substrate-free Hf0.5Zr0.5O2 film with a thickness of 5 cation layers, cut parallel to the (111) plane of the polar Pca21 crystal, c polar axis, Hf and Zr ordered in alternate planes, 1 O²⁻ adions on the positive face and 1 O²⁻ vacancies on the negative face per 45 Å² cell / r2SCAN+rVV10 (remark: not checked against measurements; includes the effect of the field from its faces' net charge) / surface excess stress per side of the slab, at right angles to the 7.14 Å cell axis (negative if compressive): 2.74 N/m / magnitude of the excess shear stress per face along the 7.14 Å cell edge: 0.36 N/m
AsH3 adsorbed on a free monolayer of MoS2, with one top S in 16 missing, coverage 0.72 per nm², intact / r2SCAN+rVV10 / smallest interatomic distance between non-bonded adsorbate As and surface S atoms: 3.95 angstrom / largest change in As–H bond distance upon adsorption: 0.002 angstrom
ZrSSe (S/Zr/Se, bottom to top) atop monolayer SnSe2, AbC BaC stacking, stacking sequence read from the bottom up, capital letters denote anions, lattice-matched by strain / HSE06 on r2SCAN+rVV10 geometries (remark: not checked against measurements) / E_VBM − E_vac(top) at 0.24 of the way from Γ to M: -6.518 eV / layer-projected weight of the valence band maximum (VBM) on layer 1 from the bottom: 99 % / layer-projected weight of the valence band maximum (VBM) on layer 2 from the bottom: 1 % / M-valley conduction band edge E_c relative to the vacuum level on the upper side: -5.104 eV / fraction of the CBM probability density in layer 1 from the bottom: 95 % / fraction of the CBM probability density in layer 2 from the bottom: 5 %
Sr atom dissolved interstitially in amorphous SiBCN with 8% H content, charge state +2, ground-state site in each structural model, averaged over models / r2SCAN (remark: the glass is a bond-switching model; the guest binds to a flaw of the glass in some cells) / Bader charge of Sr: 1.65 e / net magnetic moment (spin): 0.0 Bohr magnetons
α-quartz O2Si (space group No. 154), Te atom occupying an O lattice site, charge +1, spin 1/2, about C1 symmetry, nucleus: O with 2 Si at 1.62 to 1.63 Å, 3.12 Å from the atom with the most spin / HSE06 / principal component of A(¹⁷O) with the smallest absolute value: -17.5 MHz / intermediate-magnitude principal value of the ¹⁷O hyperfine tensor: -17.5 MHz / largest-magnitude principal value of the ¹⁷O hyperfine tensor: -32.5 MHz / core-polarisation term of the isotropic ¹⁷O HFCC: 3.67 MHz
breaking of the Ga-N bond in a cluster model of GaN, Ga(OH)F(H2O)-NHGa(OH)2(H2O), on reaction with HF in the aqueous phase, plus 3 explicit H2O, etchant conc. 1 M, route beginning with attachment of the incoming group to the metal / PBE0-D3(BJ)/SMD//B3LYP-D4 (remark: this method missed its lab check; the change with temperature is unreliable; the metal has fewer neighbors than in many solids, so may react far more easily than its film; the metal may hold too few waters; ωB97M-V's barriers on metals are below measured ones; forms with a further bridge, which can be much lower, were left out) / per-bond log10 TST rate (rate in s⁻¹) for 1 M etchant at T = 80 °C: 3.7
the reaction SiH3N(CH3)2* → SiH2N(CH3)2* + H* on Si-terminated TaSi2(10-12) precovered with 3.9 N(CH3)2 per nm², 1.53 nm² cell / harmonic transition-state theory on rev-vdW-DF2 (remark: this method missed its lab check on clean surfaces' barriers; an adsorbed state may be short-lived; it may split as it lands; the layer rearranges into a higher form than its reference, and a lower one may exist; no saddle, as the path falls straight to the products; may be too fast, as any rise to the separated fragments isn't counted) / log10 of the forward rate constant in s⁻¹ at 200 °C: 10.7 / log10 of the forward rate constant in s⁻¹ at 300 °C: 10.5 / log10 of the forward rate constant in s⁻¹ at 400 °C: 10.4
bare α-Al2O3(1-102), ordered monolayer of the thiol C12H26S (R-SH → RS* + H*, R = dodecyl, H* on a surface anion), 4.11 molecules per nm², 1 per cell / BEEF-vdW on rev-vdW-DF2 geometries (remark: not checked against measurements) / monolayer formation energy per molecule from the uncoated substrate and the vapor (negative values favorable): -1.76 eV
the aqueous cleavage of the Sn-O bond of Sn(CH3)2(OH)-OSn(OH)2CH3 (a cluster model of a tin-oxo resist) by HF2⁻, 3 further explicit waters, etchant at 1 mol/L, a path on which the metal first binds the new group / ωB97M-V/SMD//B3LYP-D4 (remark: this method missed its lab check; includes the metal's uptake of water; the metal may hold too few waters; forms with a further bridge, which can be much lower, were left out) / Gibbs energy change ΔG for forming the prereaction complex from the separated reactants at 25 °C: 5.2 kJ/mol / Gibbs free energy of the first transition state (Sn-F bond formation and H transfer) relative to the separated reactants at 25 °C: 12.0 kJ/mol / free-energy difference at 25 °C (first intermediate, with the bond intact and a non-water entering group attached to the metal, minus separated reactants): -21.8 kJ/mol / second-intermediate free energy referenced to the free reactants (bond not yet broken, entering group other than water bonded to the metal, 25 °C): -44.2 kJ/mol / ΔG(TS3, 2 H transfers) vs. separated reactants at 25 °C: -0.9 kJ/mol / relative Gibbs energy of IM3 (bond unbroken, new non-aqua ligand on the metal center, separated reactants = 0, 25 °C): -45.7 kJ/mol
H:Si0.5Ge0.5(100)-(2×1) with both atoms of every dimer singly H-terminated, C atom (in C12H15Ru; bonded to H and 2 C; one of 3 alike) of reacted (benzene)(1,3-cyclohexadiene)ruthenium (turned into C12H15Ru (with H from the slab, on Si)), surface concentration Γ = 0.82 nm⁻² / HSE06 ΔSCF on r2SCAN+rVV10 geometries (remark: not checked against measurements; one random arrangement of the alloy; other products may be lower; less sure, as electrons probably drifted into a level that the hole pulls down) / core-level C 1s binding-energy shift (relative to C bonded to H, 2 C and Ru in gaseous Ru(C6H6)(chd), a mean over 6 such atoms): -0.85 eV
atomic H adsorbed on Co/Si-terminated CoSi(100) precovered with 3.2 Me-amd per nm², 1.56 nm² cell, Me-amd: N,N'-dimethylacetamidinate / RPBE//rev-vdW-DF2 (remark: the same calculation in rev-vdW-DF2 missed its lab check on clean surfaces; the layer rearranges into a lower form than its reference) / ΔE_form, H2(g) reference: -0.17 eV
4H-CSi, Mg atom occupying a Si lattice site neighboring a C antisite on the Si site, 4H polytype, charge -2, C1 symmetry, local vibrational mode: the highest of 4, mostly of atoms other than the defect's C, in a phonon gap / r2SCAN (remark: its lab check passed, but had no case like this) / harmonic isotope shift ν(¹³C) − ν(¹²C) for substitution of the defect C atom: -1.7 cm⁻¹ / harmonic isotopic shift Δν relative to ¹²C on ¹³C labeling of a single site 1.66 Å from the C of the defect: -10.4 cm⁻¹
excess Au atom in non-crystalline Ti38B25N37, relaxation started from the biggest holes in the network, averaged over sites / PBEsol on r2SCAN geometries (remark: the same calculation in r2SCAN missed its lab check; a learned potential made the glass; single hops understate the barrier to diffusion) / migration barrier of the lowest-energy single hop, relative to its starting site: 1.30 eV / solution energy at the saddle point of the lowest-barrier hop, relative to bulk Au: 2.93 eV
pre-reactive complex for the protonolysis reaction Zr(NH2)3Cl + NH3 → Zr(NH2)4 + HCl in the gas phase, spin singlet / ωB97M-V//ωB97X-D3(BJ) (remark: not checked against measurements) / enthalpy at 298 K with respect to the infinitely separated reactants: -62.7 kJ/mol
ordered Ga0.875Al0.125As (space group No. 216), Cl atom occupying an As lattice site, site 16e of an ordered alloy, 4 Ga neighbours, ⟨d⟩ = 2.46 Å / DD-RSH-CAM (remark: spin-orbit coupling matters here, and is left out) / (2+/0) thermodynamic transition level above the valence band edge: 1.14 eV / (2+/0) thermodynamic transition level below the conduction band edge: 0.57 eV
bare monoclinic HfO2(001), ordered monolayer of the carboxylic acid C13H10O2 (R-COOH → RCOO* + H*, R = biphenyl-4-yl, H* on a surface anion) / optB88-vdW on rev-vdW-DF2 geometries (remark: not checked against measurements; the surface may rebuild to a lower form; a small difference, which magnifies errors; at one density or more, includes a rearrangement of the surface) / differential reaction energy per molecule from 2.53 to 3.79 molecules/nm² (negative = favorable): -3.2 eV
fragmentation of adsorbed Si2Cl6 into adsorbed SiCl2SiCl3 and one chlorine adatom on the Si-terminated (111) face of C54 TiSi2 precovered with fluorine at an areal density of 13.2 atoms/nm², lateral cell area: 1.36 nm² / harmonic transition-state theory on rev-vdW-DF2 (remark: this method missed its lab check on clean surfaces' barriers; the layer has a lower arrangement that the search missed; the surface itself rearranges; counts from the reactant's rearranged layer; the top may be too high, as its layer is in a higher form than the reactant's; the search may have missed a lower arrangement of the layer; may include a further rebuilding of the surface; the layer is metastable; the barrier may be too low, as DFT didn't follow the whole path; may be too fast, as any rise to the separated fragments isn't counted) / log10(reaction probability per collision from the gas) at 300 °C, site blocking by the layer ignored: -11.8
slab of Ge(111) whose top-layer atoms are each capped with one H, etch step (*Ge)2Ge(OH)2 + H2O(g) + NH3(g) → (*Ge)Ge(OH)3 + *GeH + NH3(g) (H2O breaking the Ge-Ge back bond, with NH3 as the proton's relay; once the site has reacted with 1 H2O), 1.25 nm² slab model / RPBE//r2SCAN+rVV10 (remark: not checked against measurements) / co-adsorption energy of the two reactant molecules (negative if bound): -0.36 eV / overall reaction energy (isolated reactants to isolated products): 0.63 eV / energy change on forming the adsorbed products from the separated reactants: 0.65 eV / E_des of the gaseous product: -0.02 eV
ordered Mg0.25Zn0.75Se (space group No. 215), Re atom occupying a Mg lattice site, ordered phase of the alloy / r2SCAN with HSE06 band edges (remark: a charge may not be stable) / maximum stable charge state, q_max: 3 e
amorphous indium gallium zinc oxide with an atomic ratio of In:Ga:Zn = 5:1:6, In atom (neighbours O at 2.05, 2.05 and 2.14 Å; nearest metal Zn at 3.34 Å; 1.96 Å from the defect) with the most spin in its sphere at an O vacancy with one H 2.7 Å away (charge 0; as H on metal; the missing O was bonded to 2 In and 2 Zn; the metals nearest to the vacant site are In at 2.0 Å, Zn at 2.0 Å, In at 2.2 Å, Zn at 2.7 Å and Ga at 3.6 Å) / LAK on r2SCAN geometries (remark: not checked against measurements; a learned potential made the glass; the isotropic part lacks core polarization; this form is never the stable one in HSE06) / ¹¹⁵In isotropic hyperfine coupling constant: 4913 MHz / principal ¹¹⁵In hyperfine coupling constant of least magnitude: 4791 MHz / ¹¹⁵In HFCC (intermediate-magnitude principal component): 4793 MHz / ¹¹⁵In hyperfine interaction along the principal axis of strongest coupling: 5157 MHz
abstraction reaction Co(TMEDA)Cl2 + CH3 -> Co(CH3N(CH2)CH2CH2N(CH3)CH3)Cl2 + CH4 (gas phase), tmeda: tetramethylethylenediamine / transition-state theory with Eckart tunneling on ωB97M-V//ωB97X-D3(BJ) (remark: not checked against measurements; spin-contaminated) / common logarithm of the high-pressure limiting rate coefficient in cm³ molecule⁻¹ s⁻¹ at 100 °C: -19.4 / common logarithm of the high-pressure limiting rate coefficient in cm³ molecule⁻¹ s⁻¹ at 200 °C: -18.4 / common logarithm of the high-pressure limiting rate coefficient in cm³ molecule⁻¹ s⁻¹ at 300 °C: -17.6 / common logarithm of the high-pressure limiting rate coefficient in cm³ molecule⁻¹ s⁻¹ at 400 °C: -17.0
α-quartz GeO2 (space group P3121), F on O's site next to a vacancy of O, charge 0, spin 1/2, about C1 symmetry, nucleus: O with 2 Ge at 1.74 to 1.78 Å, 4.13 Å from the atom with the most spin / r2SCAN on HSE06 geometries (remark: this charge is never the stable one; in a test radical the isotropic part was over 25% off the all-electron value) / ¹⁷O isotropic hyperfine coupling constant: -59.7 MHz / ¹⁷O anisotropic HFCC A_aniso (A∥ = A_iso + 2A_aniso): -12.4 MHz
initially bare ZrN (100) (1.2 nm⁻² N → O), A = 0.84 nm² per surface cell / r2SCAN+rVV10 / Q_Bader (mean) of added O bound to 5 Zr: -1.51 e / average O–Zr distance for added O with 5 bonded Zr neighbours: 2.373 angstrom
Si2W (space group No. 139), vacancy-mediated Sb diffusion, substitutional on the Si site, paired with V_Si / r2SCAN (remark: this method missed its lab check; may not be converged with the cell's size) / E_a for diffusion at constant c_v: -0.03 eV
interstitial Zn near the interface of amorphous Al2O3 on amorphous InGaZn4O7, 6.9 Å into the amorphous InGaZn4O7 from interface 2, bonded to 4 O at charge +2 / TASK (remark: one site in one model; shallow levels aren't counted; includes a wider rearrangement of the stack; the defect moves or rebonds away from this site) / lowest-formation-energy charge state across the whole amorphous InGaZn4O7 band gap: 2 e
α-GaN, Zn atom occupying a Ga lattice site neighboring a Mn atom occupying a Ga lattice site, charge +1, spin 1, about Cs symmetry, nucleus: Ga with 4 N at 1.90 to 2.04 Å, 3.22 Å from the atom with the most spin, mean of 2 alike / HSE06 / ⁶⁹Ga nuclear quadrupole coupling eQV_zz/h: 28.3 MHz / electric field gradient asymmetry parameter: 0.46 / integrated spin magnetization in the atom's Voronoi volume: 0.008 electrons / s-orbital spin population in the atom's PAW sphere: 0.003 electrons / p-projected spin magnetization within the atom's PAW sphere: 0.006 electrons / N_d↑ − N_d↓ in the atom's PAW sphere: -0.001 electrons
amorphous indium gallium zinc oxide with an atomic ratio of In:Ga:Zn = 3:1:1, O atom (of a hydroxyl; neighbours In at 2.27 Å (which has 5 O), In at 2.28 Å (5 O), In at 2.29 Å (6 O); H at 0.967 Å; 0.97 Å from the defect) at interstitial H (charge +1; as a hydroxyl; nearest metals In at 2.5 Å, Ga at 2.6 Å, In at 2.7 Å, In at 2.7 Å and In at 2.7 Å), broadening of 1 eV, energy axis shifted so the ZnO peak matches experiment / LAK with a full core hole on r2SCAN geometries (remark: not checked against measurements; a learned potential made the glass) / peak absorption cross section at the oxygen K edge (1st peak out of 3): 1.33 Mb / oxygen K-edge photoabsorption cross section at peak 2 of 3: 0.91 Mb / peak absorption cross section σ_peak at the oxygen K edge (3rd peak out of 3): 0.65 Mb
β-Ga2O3 (space group C2/m), C on O's site next to a vacancy of O, on the O site with 3 Ga neighbours at a mean 1.91 Å and the O site with 4 Ga neighbours at a mean 2.01 Å, net spin 1 μB at charge +1 and 0 μB at charge 0, in a metastable form at charge +1 / r2SCAN + one-dimensional multiphonon theory with HSE06 coupling (remark: one charge is never the lowest (negative U); the host also self-traps holes; such values missed their lab check badly, and real capture can be far faster) / σ_p (direct multiphonon, 300 K, q = 0): 4.5e-16 cm²
gaseous AlF3(C2H4), name: (ethylene)trifluoroaluminium / binary-encounter-Bethe (BEB) theory on G0W0 levels//ωB97X-D3(BJ) (remark: not checked against measurements) / ionization rate constant K_iz for Maxwellian electrons at T_e = 2 eV: 4.5e-17 m³/s / ionization rate constant K_iz for Maxwellian electrons at T_e = 3 eV: 6.7e-16 m³/s / ionization rate constant K_iz for Maxwellian electrons at T_e = 5 eV: 7e-15 m³/s / ionization rate constant K_iz for Maxwellian electrons at T_e = 10 eV: 5.1e-14 m³/s
gaseous Cr(CO)3, name: tricarbonylchromium / binary-encounter-Bethe (BEB) theory on G0W0 levels//ωB97X-D3(BJ) (remark: not checked against measurements; a ground state's spin is unsure) / total electron-impact ionization cross section Q_ion(8 eV): 0.273 Å² / total electron-impact ionization cross section Q_ion(10 eV): 0.914 Å² / total electron-impact ionization cross section Q_ion(12 eV): 1.54 Å² / total electron-impact ionization cross section Q_ion(15 eV): 2.36 Å² / total electron-impact ionization cross section Q_ion(20 eV): 4.75 Å² / total electron-impact ionization cross section Q_ion(30 eV): 8.76 Å²
Zr2Al2O7 with an amorphous structure, reaction Al-O + H2 → Al-H + H-O of one molecule with one Al-O bond, at a representative 1.83 Å Al–O bond, with the attacked Al coordinated by 5 O, and the leaving O by 2 Al and 1 Zr at 105° and 152° to that bond / transition-state theory on r2SCAN+rVV10 (remark: not checked against measurements; a learned potential made the glass; other bonds change too; no tunnelling or back reaction) / log10(A/s⁻¹) at 25 °C (ZPE term included in A): 12.9 / log10(A/s⁻¹) at 400 °C (ZPE term included in A): 12.5 / log10(A/s⁻¹) at 900 °C (ZPE term included in A): 12.2
gas-phase ion-pair formation e⁻ + Ti(NMe2)3(OSiH3) → Ti(NMe2)3⁺ + SiH3O⁻ + e⁻ / r2SCAN-D4//ωB97X-D3(BJ) (remark: not checked against measurements) / reaction threshold energy from thermochemistry at 0 K: 7.69 eV